DFT results

According to LDA, BaAl2SiSe6 (P1) has a ΔHf of -1.02 eV per atom.
At the PBEsol level, Na2CdHfSe2Te2 (Fmm2, No. 42) shows a ΔHf of -0.76 eV per atom.
At the PBEsol level, Sc3Cu4Si2 (P-62m) shows a ΔHf of -0.56 eV per atom.
According to r²SCAN, CaRuPtSi2 (I-4m2, No. 119) has a ΔHf of -0.95 eV per atom.